First-principles data

Ge(110) with a monolayer of H (one on each outermost Ge atom), etch step (*Ge)(*GeH)2GeF + HF(g) + H2O(g) → (*GeH)2GeF2 + *GeH + H2O(g) (HF breaking the Ge-Ge back bond, with H2O as the proton's relay), computational cell spanning 1.36 nm² in the surface plane | HSE06-D3(BJ)//r2SCAN+rVV10 with a ωB97M-V cluster correction (remark: not checked against measurements) | combined adsorption energy E$_{ads}$ of both molecules in the pre-reaction complex (negative if favourable): -0.84 eV | relative energy of the separated products (separated reactants = 0): -0.02 eV | ΔE (separated reactants → adsorbed products): -0.09 eV | desorption energy E$_{des}$ of the volatile product: 0.07 eV
amorphous Si$_{3}$N$_{4}$ functionalized with NH$_{2}$ (4.3/nm²) and NH (4.3/nm²), etch step (*N)2(*NH)Si(NH2) + HF(g) + H2O(g) → (*N)2(*NH)SiF + H2O(g) + NH3(g) (HF replacing NH2, with H2O as the proton's relay), reacting Si initially has N nearest neighbors at 1.71, 1.71, 1.81 and 1.85 Å and loses its bond to the one at 1.71 Å, 1.16 nm² cell | rev-vdW-DF2//r2SCAN+rVV10 (remark: not checked against measurements; one patch of a glass that a learned potential made; one site of one small amorphous model; the surface is metastable, as it has a lower form) | combined adsorption energy E$_{ads}$ of both molecules in the pre-reaction complex (negative if favourable): -1.68 eV
bare α-quartz SiO2(0001), closed by siloxane bridges, etch step (*O)2SiF2 + HF(g) + HF(g) → (*O)SiF3 + *OH + HF(g) (HF breaking the Si-O back bond, with a second HF as the proton's relay; once the site has reacted with 2 HF), 1.44 nm² cell | r2SCAN+rVV10 (remark: not checked against measurements) | combined adsorption energy E$_{ads}$ of both molecules in the pre-reaction complex (negative if favourable): -0.85 eV | relative energy of the separated products (separated reactants = 0): -0.41 eV | reaction energy from separated reactants to separated products at the most favorable site found: -0.61 eV | ΔE (separated reactants → adsorbed products): -0.79 eV
amorphous Si2N2O with 1.7 NH2, 3.4 OH and 3.4 NH per nm², etch step (*NH)2(*O)SiF + HF(g) + H2O(g) → (*NH)2SiF2 + *OH + H2O(g) (HF breaking the Si-O back bond, with H2O as the proton's relay), at the Si that starts bonded to F at 1.59, O at 1.64, N at 1.69 and N at 1.71 Å, whose 1.64 Å bond breaks, 1.18 nm² cell | RPBE//r2SCAN+rVV10 (remark: not checked against measurements; a proton is already shared or passed in the adsorbed state; one patch of a glass that a learned potential made; one site of one small amorphous model; the surface is metastable, as it has a lower form) | combined adsorption energy E$_{ads}$ of both molecules in the pre-reaction complex (negative if favourable): -0.78 eV
Si(111) with a monolayer of H (one on each outermost Si atom), etch step (*Si)3Si(OH) + H2O(g) + NH3(g) → (*Si)2Si(OH)2 + *SiH + NH3(g) (H2O breaking the Si-Si back bond, with NH3 as the proton's relay), computational cell spanning 1.15 nm² in the surface plane | r2SCAN+rVV10 (remark: not checked against measurements) | combined adsorption energy E$_{ads}$ of both molecules in the pre-reaction complex (negative if favourable): -1.00 eV | relative energy of the separated products (separated reactants = 0): -0.19 eV | ΔE (separated reactants → adsorbed products): -0.40 eV | desorption energy E$_{des}$ of the volatile product: 0.21 eV